Computed values

Formula & Space group & Method & Formation energy from the elements [eV atom⁻¹] & measured \\
\hline
Y$_6$Ru$_5$Rh & No. 65 & r²SCAN & -0.40 & - \\
Sb2Se2S & R-3m & r2SCAN+rVV10 & -0.28 & - \\
BiSnSbO6 & P-31c & r²SCAN & -1.60 & - \\
BaCaCrF7 & P2/c & r2SCAN+U & -3.81 & - \\
DyRu2SiC & Cmcm & r²SCAN & -0.71 & - \\
Nowotny–Juza LiCdAs & - & r²SCAN & -0.59 & - \\
Pt$_2$S$_3$ & No. 166 & r2SCAN+rVV10 & -0.40 & - \\
Ca$_3$N$_2$ & No. 12 & r²SCAN & -0.91 & Ca3N2 (Ia-3): formation enthalpy -0.9046 eV/atom (298 K) \\
Hg2CdSeS2 & Cmc21 & r2SCAN+rVV10 & -0.38 & - \\
GeV2O6 & P-1 & r2SCAN+U & -2.22 & - \\
MgTa2O6 & Pbcn & r²SCAN & -3.14 & - \\
BaLaMgNbO$_6$ & No. 216 & r²SCAN & -3.25 & - \\
BaRu$_3$O$_9$ & No. 11 & r²SCAN & -1.34 & - \\
AgBS2 & I-42d & r²SCAN & -0.33 & - \\
CuCr$_4$GeS$_8$ & No. 216 & r²SCAN & -0.87 & - \\
Nb$_5$Pd$_4$As$_4$ & No. 87 & r²SCAN & -0.57 & - \\
Ti$_2$SnC MAX phase & - & r²SCAN & -0.80 & - \\
Sr2PtHfO6 & C2/m & r²SCAN & -2.70 & - \\
InAsO$_3$ & No. 160 & r²SCAN & -1.52 & - \\
NiFe$_2$Se$_4$ & No. 12 & r²SCAN & -0.30 & - \\
Dy$_3$GaS$_6$ & No. 36 & r²SCAN & -2.02 & - \\
BaZnF$_5$ & No. 71 & r²SCAN & -2.84 & - \\
double perovskite Sr$_2$TmRuO$_6$ & - & r²SCAN & -2.78 & - \\
Ag$_2$Sn$_3$Te$_4$ & No. 12 & r2SCAN+rVV10 & -0.18 & - \\
MgBe2Te3 & Cc & r2SCAN+rVV10 & -0.61 & - \\
NaCoZr$_2$F$_{11}$ & No. 12 & r2SCAN+U & -3.60 & - \\
Au$_4$SnP$_{10}$ & No. 160 & r²SCAN & -0.13 & - \\
Mg(NO3)2·2H2O & P21/c & r2SCAN+rVV10 & -1.05 & formation enthalpy -336.62 kcal/mol for Mg(NO3)2(H2O)2 (298 K) \\
EuCl$_2$ & No. 62 & r2SCAN+rVV10 & -2.84 & formation enthalpy -197 kcal/mol (298 K, solution calorimetry) \\
Rb$_4$K$_3$Au$_3$O$_2$ & No. 71 & r²SCAN & -0.71 & - \\
Y$_2$TeS$_2$ & No. 71 & r2SCAN+rVV10 & -2.17 & - \\
SrCaLaSbO$_6$ & No. 7 & r²SCAN & -2.92 & - \\